Simulation summary

| crystal | case | functional | remark | DOS near EF (about ±0.4 eV) [states/eV per atom] |
|---|---|---|---|---|
| rock-salt scandium(III) nitride | neutral N_{i}, 32-atom host supercell | LAK | doubtful: a missing or small moment may come from starting with too little spin, or none | 0.152 |